Computed values

| Formula | Space group | System | Functional | Result |
|---|---|---|---|---|
| LaScSb | I4/mmm, #139 | - | N12 | mean atomic volume 27.4 A^3/atom |
| GdCoAl5 | P4/mmm | - | PBEsol | bulk modulus 98 GPa |
| VIrRhCo | Pmmm | at 4 GPa | r2SCAN+rVV10 | density of electronic states g(E) within roughly 0.2 eV on either side of the Fermi level 0.513 states/eV per atom; mean carrier speed at the Fermi energy 4.562 10⁵ m/s |
| Ga8Si3GeO4 | C2 | - | PBEsol | density of electronic states g(E) within roughly 0.4 eV on either side of the Fermi level 0.111 states/eV per atom |
| ordered W0.75Mo0.25O3 | Pmmm, #47 | biaxially strained by +1.6% in the (010) plane | HSE06@PBE | theoretical min. direct gap 1.976 eV |
| Fe7Pb | I4/mmm | - | r2SCAN+SOC | density of electronic states g(E) within roughly 0.2 eV on either side of the Fermi level 0.553 states/eV per atom; max. atomic spin moment ms 2.694 μ_B; largest single-atom μ_orb (magnitude) 0.057 μ_B |
| Pb3F4Br2 | P-3m1, #164 | - | SevenNet-l3i5 (machine-learned potential) | c44 0.78 GPa; Poisson's ratio νH in the Hill approximation 0.312 |
| MgSc2Zr | P4/mmm, #123 | - | optB88-vdW | density of electronic states g(E) within roughly 0.2 eV on either side of the Fermi level 1.201 states/eV per atom; mean carrier speed at the Fermi energy 2.176 10⁵ m/s |
| LiNb13O33 | C2/m, #12 | shear strain of +2.25% between the [100] and [010] directions | HSE06 | shortest bond length from O to its first coordination sphere 1.747 Å; longest O bond length in the first coordination shell 2.235 Å |
| Os9O10 | P-1, #2 | using the Fe9O10 cell parameters | vdW-DF-C09 | theoretical Eg 0.00 eV |
| TiMoTaC3 | P3m1 | - | MS2 | density of electronic states g(E) within roughly 0.2 eV on either side of the Fermi level 0.398 states/eV per atom |
| InPbI3 | Cmcm | - | MACE-MPA-0 (machine-learned potential) | enthalpy of formation -0.73 eV/atom |